First-principles data

HSE06@PBE predicts that ordered Cd$_{0.5}$Zn$_{0.5}$Se (11$\bar{2}$0) in P3m1 (8.4 Å film) has a conduction band minimum below the vacuum level of 3.95 eV.
PBE+D3 gives the (010) surface of Au2S3 in Fdd2 (7.2 Å film) a conduction band minimum below the vacuum level of 4.84 eV.